* tetragonal Hf2TiGe2 [P4/mbm]: r²SCAN c33 236.1 GPa, c44 118.9 GPa, Voigt-Reuss-Hill Poisson ratio ν_VRH 0.228, longitudinal sound velocity v_l (polycrystalline) 5.178 km s⁻¹, speed of sound (shear waves, polycrystal) 3.075 km s⁻¹, Debye temperature from elastic constants 387.5 K
* tetragonal strontium thioaluminate [I422]: r²SCAN c33 130.2 GPa, c44 26.32 GPa, Voigt-Reuss-Hill Poisson ratio ν_VRH 0.237, longitudinal sound velocity v_l (polycrystalline) 5.231 km s⁻¹, speed of sound (shear waves, polycrystal) 3.069 km s⁻¹, Debye temperature from elastic constants 353.0 K
* shandite-type Rh3In2S2: HSE c33 172.3 GPa, c44 46.47 GPa, Voigt-Reuss-Hill Poisson ratio ν_VRH 0.282, longitudinal sound velocity v_l (polycrystalline) 4.825 km s⁻¹, speed of sound (shear waves, polycrystal) 2.657 km s⁻¹, Debye temperature from elastic constants 338.7 K
* hexagonal ZrPdAg [P63/mmc]: GGA-PBEsol c33 207.6 GPa, c44 30.77 GPa, Voigt-Reuss-Hill Poisson ratio ν_VRH 0.402, longitudinal sound velocity v_l (polycrystalline) 4.439 km s⁻¹, speed of sound (shear waves, polycrystal) 1.801 km s⁻¹, Debye temperature from elastic constants 233.5 K
* rhombohedral ordered TiW0.5Mo0.5C2 [R3m]: GGA-PBEsol c33 541.4 GPa, c44 204.5 GPa, Voigt-Reuss-Hill Poisson ratio ν_VRH 0.246, longitudinal sound velocity v_l (polycrystalline) 8.130 km s⁻¹, speed of sound (shear waves, polycrystal) 4.718 km s⁻¹, Debye temperature from elastic constants 723.0 K
* hexagonal ordered Na0.25Li0.75BC [P-6m2]: HSE c33 214.0 GPa, c44 35.10 GPa, highest Γ-point phonon frequency of the simulation cell 1189 cm⁻¹, excess enthalpy over a mechanical mixture of P-6m2 NaBC and P-6m2 LiBC 32.47 meV/atom, Voigt-Reuss-Hill Poisson ratio ν_VRH 0.206
* tetragonal CrRu2Zn [P4/mmm]: r²SCAN c33 291.9 GPa, c44 127.7 GPa, Voigt-Reuss-Hill Poisson ratio ν_VRH 0.347
* hexagonal SrPt2Si [P6222]: GGA-PBEsol c33 140.9 GPa, c44 53.29 GPa, Voigt-Reuss-Hill Poisson ratio ν_VRH 0.360, longitudinal sound velocity v_l (polycrystalline) 4.073 km s⁻¹, speed of sound (shear waves, polycrystal) 1.903 km s⁻¹, Debye temperature from elastic constants 235.5 K
* tetragonal Nb4VMn5 [P4/mmm]: GGA-PBEsol c33 460.4 GPa, c44 66.36 GPa, Voigt-Reuss-Hill Poisson ratio ν_VRH 0.325, longitudinal sound velocity v_l (polycrystalline) 6.544 km s⁻¹, speed of sound (shear waves, polycrystal) 3.334 km s⁻¹, Debye temperature from elastic constants 468.3 K
* BaMg3La2 [P4/mmm]: GGA-PBEsol c33 39.43 GPa, c44 29.31 GPa, Voigt-Reuss-Hill Poisson ratio ν_VRH 0.243, longitudinal sound velocity v_l (polycrystalline) 3.531 km s⁻¹, speed of sound (shear waves, polycrystal) 2.058 km s⁻¹, Debye temperature from elastic constants 212.7 K
* hexagonal Pt2Ni12Si7 [P-6]: GGA-PBEsol c33 219.9 GPa, c44 91.99 GPa, Voigt-Reuss-Hill Poisson ratio ν_VRH 0.359
* trigonal Au3Bi5Sb [P31m]: GGA-PBEsol c33 83.85 GPa, c44 19.56 GPa, Voigt-Reuss-Hill Poisson ratio ν_VRH 0.407, longitudinal sound velocity v_l (polycrystalline) 2.522 km s⁻¹, speed of sound (shear waves, polycrystal) 0.997 km s⁻¹, Debye temperature from elastic constants 113.5 K
* rhombohedral HfZn3Ga3 [R-3m]: HSE c33 147.4 GPa, c44 34.86 GPa, Voigt-Reuss-Hill Poisson ratio ν_VRH 0.245
* rhombohedral TiSiC2 [R3m]: GGA-PBEsol c33 385.3 GPa, c44 18.51 GPa, Voigt-Reuss-Hill Poisson ratio ν_VRH 0.360
* Co2Sb3 [R-3c]: GGA-PBEsol c33 162.2 GPa, c44 77.22 GPa, Voigt-Reuss-Hill Poisson ratio ν_VRH 0.309, longitudinal sound velocity v_l (polycrystalline) 4.694 km s⁻¹, speed of sound (shear waves, polycrystal) 2.466 km s⁻¹, Debye temperature from elastic constants 309.5 K
* hexagonal Y3PtAl3Ge2 [P-62m]: GGA-PBEsol c33 196.6 GPa, c44 94.64 GPa, Voigt-Reuss-Hill Poisson ratio ν_VRH 0.242, longitudinal sound velocity v_l (polycrystalline) 5.277 km s⁻¹, speed of sound (shear waves, polycrystal) 3.077 km s⁻¹, Debye temperature from elastic constants 378.8 K
* hexagonal Hf3In [P63/mmc]: GGA-PBEsol c33 222.8 GPa, c44 53.71 GPa, Voigt-Reuss-Hill Poisson ratio ν_VRH 0.294, longitudinal sound velocity v_l (polycrystalline) 3.821 km s⁻¹, speed of sound (shear waves, polycrystal) 2.065 km s⁻¹, Debye temperature from elastic constants 248.9 K
* Mn8Co [I4/mmm]: GGA-PBEsol (remark: not the ground state; doubtful) c33 423.9 GPa, c44 195.0 GPa, Voigt-Reuss-Hill Poisson ratio ν_VRH 0.304, longitudinal sound velocity v_l (polycrystalline) 7.452 km s⁻¹, speed of sound (shear waves, polycrystal) 3.956 km s⁻¹, Debye temperature from elastic constants 605.1 K
* tetragonal Ta3W2Ru [P4/mmm]: GGA-PBEsol c33 439.1 GPa, c44 88.17 GPa, Voigt-Reuss-Hill Poisson ratio ν_VRH 0.335, longitudinal sound velocity v_l (polycrystalline) 4.822 km s⁻¹, speed of sound (shear waves, polycrystal) 2.402 km s⁻¹, Debye temperature from elastic constants 317.1 K
* hexagonal Zr6Al2P [P-62m]: GGA-PBEsol c33 171.1 GPa, c44 61.62 GPa, Voigt-Reuss-Hill Poisson ratio ν_VRH 0.293, longitudinal sound velocity v_l (polycrystalline) 5.779 km s⁻¹, speed of sound (shear waves, polycrystal) 3.125 km s⁻¹, Debye temperature from elastic constants 383.4 K
* Mg3YCu3 [P63/m]: GGA-PBEsol c33 109.5 GPa, c44 42.12 GPa, Voigt-Reuss-Hill Poisson ratio ν_VRH 0.326, longitudinal sound velocity v_l (polycrystalline) 4.246 km s⁻¹, speed of sound (shear waves, polycrystal) 2.158 km s⁻¹, Debye temperature from elastic constants 273.7 K
* La3Pd2CuAl3 [P-62m]: GGA-PBEsol c33 154.3 GPa, c44 52.28 GPa, Voigt-Reuss-Hill Poisson ratio ν_VRH 0.308, longitudinal sound velocity v_l (polycrystalline) 4.434 km s⁻¹, speed of sound (shear waves, polycrystal) 2.337 km s⁻¹, Debye temperature from elastic constants 281.9 K
* tetragonal Ti4AgAl5 [P4/mmm]: GGA-PBEsol c33 156.3 GPa, c44 98.59 GPa, Voigt-Reuss-Hill Poisson ratio ν_VRH 0.281, longitudinal sound velocity v_l (polycrystalline) 6.630 km s⁻¹, speed of sound (shear waves, polycrystal) 3.659 km s⁻¹, Debye temperature from elastic constants 483.6 K
* Zr2Pd3NiAl2 [P3m1]: GGA-PBEsol c33 260.0 GPa, c44 49.40 GPa, Voigt-Reuss-Hill Poisson ratio ν_VRH 0.344, longitudinal sound velocity v_l (polycrystalline) 5.470 km s⁻¹, speed of sound (shear waves, polycrystal) 2.664 km s⁻¹, Debye temperature from elastic constants 352.5 K